DFT results

- cubic PtAl intermetallic (space group P213), freestanding nanowire (growth direction [110], diameter 0.46 nm), 8 atoms/cell, cell formula Al4Pt4, 300 K, I ∥ wire axis: DFT (r2SCAN) (remark: not checked against measurements; partly reconstructed from the ideal cut) ballistic conductance (Fermi level shifted by -0.2 eV) 2.10 G₀, ballistic conductance (Fermi level shifted by -0.1 eV) 0.141 G₀, ballistic conductance (Fermi level shifted by +0.1 eV) 0.176 G₀, ballistic conductance (Fermi level shifted by +0.2 eV) 1.64 G₀